Calculated properties

Within r²SCAN on HSE06 geometries, a Co-on-Ga substitution (Co_Ga) in alpha-GaN (charge +1, spin 5/2, about C3v symmetry, nucleus: Ga with 4 N at 1.94 to 1.99 Å, 3.2 Å from the atom with the most spin, mean of 3 alike) is found to have a quadrupole coupling eQVzz/h of ⁶⁹Ga of 16.1 MHz and a net spin on the atom (in its Voronoi cell) of 0.011 electrons.